Within TASK on r2SCAN geometries, InP (F-43m) with 6.25% of the In atoms replaced by Tl (1.2×10²¹ cm⁻³) (periodic impurity array (q = 0), undoped r2SCAN+rVV10 latt. params., w/o SOC) (remark: not checked against measurements) is found to have a doping-induced valence band edge shift (aligned at the host cores) of 0.032 eV, a VBM spectral weight of 99 %, a Tl contribution to the valence band maximum of 1.9 %, a CBM shift upon doping, with host-core alignment of -0.141 eV, a fraction of spectral weight preserved at the conduction band edge of 94 % and a fraction of the conduction band edge state on thallium of 9.8 %.
Within DFT (r2SCAN), a Zn atom (bonded to 3 O; to 4 O without the defect; 3.58 Å from the defect) at an O vacancy holding one H (charge -1; as H on metal; the missing O was bonded to 1 Ga and 3 Zn; nearest metals Zn at 1.6 Å, Zn at 2.2 Å, Zn at 2.2 Å, Ga at 2.3 Å and Zn at 3.3 Å) in amorphous gallium zinc oxide with an atomic Ga:Zn ratio of 1:5 (remark: not checked against measurements; a learned potential made the glass; it may ionize in a larger cell; metals trap two of the electrons, and in HSE06 such forms are almost never as stable as charge +1; without the cell's charged background, about 0.2 eV higher per unit of positive charge; with the core hole its sign may differ) is found to have a Zn 1s XPS binding energy shift (initial-state approximation) referenced to the mean of all Zn sites in the defect-free film of 0.55 eV and an initial-state Zn 1s core-level shift (CLS) from the same atom's binding energy in the pristine structure of -0.25 eV.
Within PBEsol on r2SCAN geometries, substitutional Na on the Ir site in amorphous Ir45Ta55 (site-averaged) (remark: not checked against measurements; a learned potential made the glass; only 2 sites gave a value) is found to have an E_sub (vs. bulk Na and bulk Ir) of 3.45 eV.
CH3CH2OH on PF3/Ir(111) at a precoverage of 2.9 PF3/nm² (A = 1.03 nm²) was studied in rev-vdW-DF2, where its minimum adsorbate–surface O–Ir distance equals 2.24 Å, its r(C–H) within the adsorbate equals 1.10 Å, its intra-adsorbate C–C bond length equals 1.51 Å, its r(C–O) within the adsorbate equals 1.46 Å and its r(O–H) within the adsorbate equals 0.98 Å.
The Be(Ga)–Si(In) complex in CuAu-type InGaAs2 (alternating In and Ga (001) planes (real alloy largely random), charge state 0) was studied in DFT (r2SCAN), where its Q_As (Bader, single atom at r = 1.3 Å from the defect centre) equals -0.93 e, its Bader charge of one As atom 3.1 Å from the defect center (lower value of the 2 types at that distance) equals -0.94 e, its Bader charge of one As atom 3.1 Å from the defect center (higher value of the 2 types at that distance) equals -0.75 e, its Bader charge of one As atom 3.2 Å from the defect center (lower value of the 2 types at that distance) equals -0.94 e, its Bader charge of one As atom 3.2 Å from the defect center (higher value of the 2 types at that distance) equals -0.75 e and its ⟨q_Bader⟩ over 2 Ga atoms at 3.5 Å from the defect centre equals 0.67 e.
a freestanding (001)-oriented ZrO2 thin film 6 cation layers thick, cut from the ferroelectric orthorhombic Pca2_1 phase (polar axis c, 1×2 cell, 2 OH⁻ on the positive face and 2 H⁺ on the negative face, co-doped with 1 Ta for Zr and 1 N for O per 53 Å² cell, dopants in the middle layers) was studied in r2SCAN+rVV10 (remark: not checked against measurements), where its solution energy for uptake of monoclinic TaON and release of monoclinic ZrO2 equals 0.484 eV per Ta.
The etch step (*CH2)(*O)2SiF + HF(g) + NH3(g) → (*CH2)(*O)SiF2 + *OH + NH3(g) (HF breaking the Si-O back bond, with NH3 as the proton's relay; CH2 in place of one of the site's O neighbours) on α-cristobalite SiO2(101) surface with 4.9 single silanols/nm² (in-plane cell area of 1.63 nm²) was studied in r2SCAN+rVV10 (remark: a proton is already shared or passed in the adsorbed state), where its ZPE correction to the activation energy from the adsorbed state equals -0.06 eV and its zero-point correction ΔE_ZPE to the adsorption energy of the co-adsorbed reactant pair equals 0.26 eV.
The C(S)–v(W) complex in tungstenite (tungsten(IV) sulfide) (P63/mmc) (2H polytype, at the measured lattice, charge 0, C1 symmetry, local vibrational mode: the 5th highest of 6, mostly of atoms other than the defect's C, in a phonon gap) was studied in DFT (r2SCAN) (remark: its lab check passed, but had no case like this), where its Δω_harm (¹²C→¹³C at defect C) equals -0.3 cm-1 and its vibrational isotope shift Δν in the harmonic approximation with one S lying 1.80 Å from the defect's C changed from ³²S to ³⁴S equals -3.3 cm-1.
An O atom (bonded to 2 In and 2 Zn; 1.60 Å from the defect) at an O vacancy holding two H (charge +2; as one H on metal and a hydroxyl; the missing O was bonded to 3 In and 1 Zn; nearest metals Zn at 1.8 Å, In at 2.2 Å, In at 2.3 Å, In at 2.8 Å and In at 3.0 Å) in amorphous indium zinc oxide with an atomic In:Zn ratio of 1:1 was studied in DFT (r2SCAN) (remark: not checked against measurements; a learned potential made the glass; without the cell's charged background, about 0.2 eV higher per unit of positive charge; with the core hole its sign may differ), where its O 1s XPS binding energy shift (initial-state approximation) referenced to the mean of all O sites in the defect-free film equals 0.18 eV and its initial-state O 1s core-level shift (CLS) from the same atom's binding energy in the pristine structure equals 0.29 eV.
Ta(CH3OH)(CH3O)3N* decomposition to Ta(CH3O)3N* and CH3OH* over the N-terminated (10-11) facet of epsilon-TaN was studied in r2SCAN+rVV10//rev-vdW-DF2 (remark: this method puts whole depositions too far uphill), where its reaction energy with each species adsorbed separately equals -0.72 eV.
Within rev-vdW-DF2, substitutional Mg on the Ti site 4.5 Å below the Si-terminated C49-TiSi2(021) surface (axes labelled so that a < c < b) (remark: the real surface would probably be partly covered by its own adatoms) is found to have a h_Mg above the clean-surface top atomic plane of -4.42 Å, a distance of Mg from the ideal lattice position of 0.09 Å, a Mg–Si nearest-neighbour distance of 2.61 Å, a Bader effective charge of Mg of 1.55 e and a maximum displacement of the host atoms of 0.14 Å.
Within r2SCAN on r2SCAN+rVV10 geometries, intact adsorbed CH3 on bare TiN(100) surface (coverage 0.86 × 10¹⁴ cm⁻²) is found to have a work function (WF) of the surface with the adsorbed species of 3.17 eV.
The recoil ejection of N from the surface of bare β-Si3N4(10-10) (momentum imparted along the outward normal to N lying 0.02 Å below the uppermost atom and held to the surface by 3 N-Si bonds, 1.32 nm² surface cell at 0 K) was studied in DFT (r2SCAN), where its mean length of its N-Si bonds to the surface before the kick equals 1.71 Å, its Bader effective charge of the struck nitrogen atom before momentum transfer equals -2.28 e and its mean Bader charge ⟨q_Si⟩ of its bonding partners before the recoil equals 2.98 e.
Within HSE06 on r2SCAN geometries, a Zn atom (bonded to 4 O; 3.45 Å from the defect) at an O vacancy (charge +2; the missing O was bonded to 2 In and 2 Zn; nearest metals In at 2.4 Å, In at 2.4 Å, Zn at 2.6 Å, Zn at 3.4 Å and Zn at 3.5 Å) in amorphous In-Ga-Zn oxide (In:Ga:Zn = 2:1:3) (remark: such values missed their lab check; a learned potential made the glass) is found to have a ⁶⁷Zn C_Q of 28.7 MHz.
The point defect Sc(Mo) in tetragonal moly disilicide (I4/mmm) was studied in RPBE on r2SCAN geometries (remark: not checked against measurements; may not be converged with the cell's size), where its defect formation energy of dissolved Sc, chemical potentials fixed by bulk Sc and bulk Mo equals 1.66 eV.
Within LAK on r2SCAN geometries, a Zn atom (neighbours O at 1.85, 1.88, 2.13 and 2.25 Å; nearest metal Ga at 3.03 Å; 2.21 Å from the defect) at an O vacancy (charge +2; the missing O was bonded to 2 Ga and 2 Zn; nearest metals Ga at 2.1 Å, Zn at 2.2 Å, Zn at 2.5 Å, Ga at 2.6 Å and Ga at 3.4 Å) in a-In–Ga–Zn–O with cation ratio In:Ga:Zn = 1:2:1 (remark: such values missed their lab check; a learned potential made the glass; the sign means little, as η is near 1) is found to have a ⁶⁷Zn C_Q of 47.7 MHz and an electric-field-gradient (EFG) asymmetry η of 0.96.
a 4-layer stack of MoSi2N4 in AbBcBbA BcCaCcB CaAbAaC BcCaCcB stacking (sites lettered from the bottom, anions in capitals) was studied in optB86b-vdW (remark: not checked against measurements), where its vertical distance between the adjacent surface atomic planes of layers 1 and 2, counted from the bottom equals 2.986 Å, its vertical distance between the adjacent surface atomic planes of layers 2 and 3, counted from the bottom equals 2.984 Å and its vertical distance between the adjacent surface atomic planes of layers 3 and 4, counted from the bottom equals 2.985 Å.
The reaction Si-CH3 + HBr → Si-Br + CH4 of one molecule with one Si-CH3 bond in methylated silica glass (SiCOH) with three Si atoms per methyl group (simulation cell Si30C10O55H30) (one representative site, d(Si–C) = 1.83 Å, attacked Si bound to 3 O + 1 C, leaving C to 3 H + 1 Si, ∠Si–C–X = 109°, 111°, 112°) was studied in rev-vdW-DF2 on r2SCAN+rVV10 geometries (remark: not checked against measurements; the glass is a bond-switching model), where its encounter complex energy relative to the infinitely separated molecule and glass equals -0.19 eV.
The reaction Si-O + CH3OH → Si-OCH3 + H-O of one molecule with one Si-O bond in amorphous HfSiO4 (at one 1.6 Å bond picked for a low transition state, with the attacked Si bonded to 4 O, and the leaving O to 2 Si at an angle of 130° to the bond, before the molecule comes) was studied in r2SCAN+rVV10 (remark: a learned potential made the glass), where its Bader effective charge of the Si being attacked equals 3.25 e and its partial charge (Bader) on the leaving O equals -1.63 e.
OH⁻-induced splitting of In(OH)2(H2O)-PH2 (InP model cluster) at its In–P bond under aqueous conditions (3 additional explicit water molecules, 1 M etchant, hydrolysis) was studied in ωB97M-V/C-PCM//B3LYP-D4 (remark: this method missed its lab check; includes the metal's uptake of water; the metal may hold too few waters), where its ΔG(TS1) relative to the separated reactants, In-P bond breaking, 25 °C equals 46.6 kJ/mol and its relative Gibbs energy of the intermediate with respect to the separated reactants, with the bond broken and no new group other than water on the metal, at 25 °C equals 36.0 kJ/mol.
A Ga atom (with a share of the trapped electrons; neighbours O at 1.88, 1.97, 2.08 and 2.08 Å; nearest metal Ga at 2.54 Å; 1.65 Å from the defect) at an O vacancy (charge 0; the missing O was bonded to 3 Ga; nearest metals Ga at 1.4 Å, Ga at 1.7 Å, Ga at 2.3 Å, Ga at 3.0 Å and Ga at 3.6 Å) in a-Ga2O3 was studied in LAK ΔSCF on r2SCAN geometries (remark: not checked against measurements; a learned potential made the glass), where its Ga 2p XPS binding energy shift vs. the mean over Ga atoms in the defect-free film equals -0.54 eV.
Within r2SCAN on HSE06 geometries, the point defect Cd(Si) in zinc-blende SiGe (an ordered alloy, charge -1, spin 1/2, about Cs symmetry, nucleus: Cd with 4 Ge at 2.51 to 2.63 Å, part of the defect, 2.63 Å from the atom with the most spin) (remark: sensitive to the k-mesh; the isotropic part lacks core polarization) is found to have an isotropic part of the hyperfine interaction with cadmium-111 of 104 MHz and an anisotropic ¹¹¹Cd hyperfine coupling constant b (A∥ = a + 2b) of -52.7 MHz.
Within r2SCAN with semicore states, an In atom (bonded to 5 O at 2.05 to 2.31 Å) in amorphous indium gallium oxide with an atomic In:Ga ratio of 1:2 (defect-free quenched configuration #8) (remark: such values missed their lab check, which had only other elements; a learned potential made the glass; the sign means little, as η is near 1) is found to have a quadrupole coupling constant C_Q of ¹¹⁵In of 133 MHz.
a vacant Si site near the interface between a SiO2 overlayer and Si0.5Ge0.5(001) constrained to the in-plane lattice of Si (4.9 Å deep in Si0.5Ge0.5 from interface 1, site coordinated by 2 Ge and 2 Si) was studied in hybrid DFT (HSE06) (remark: one site in one model; this method missed its lab check), where its 29Si isotropic hyperfine interaction at the main spin-bearing atom, charge state +1 equals -323.9 MHz.